Calculated properties

α-cristobalite SiO₂(101) surface with 4.9 single silanol groups per nm², band of the antisymmetric Si-C stretch of CH3 bonded to Si (mixed with the rock of CH3 bonded to Si; skeletal bend at Si bonded to two C and two O; one mode per cell) at the reacting site after the step O-H* + SiMe3(OEt) → O-SiMe2(OEt)* + CH4, simulation cell of 1.6 nm²
functional: rev-vdW-DF2
remark: the product may have lower forms
average length of the bonds undergoing the stretching vibration: 1.857 Å